With r²SCAN, we obtain for NiSbSe (space group Pmn2_1) a single-crystal elastic constant C11 of 147 GPa, a single-crystal elastic constant C12 of 64.6 GPa, a single-crystal elastic constant C13 of 49.4 GPa, a single-crystal elastic constant C22 of 155 GPa, a single-crystal elastic constant C23 of 67.1 GPa and a single-crystal elastic constant C33 of 163 GPa.

Calculations on CsBiUO6 (space group Imma) with r²SCAN yield a distance between the nearest uranium and oxygen atoms of 2.05 angstrom, a distance between the nearest bismuth and oxygen atoms of 2.08 angstrom and a distance between the nearest cesium and oxygen atoms of 3.20 angstrom.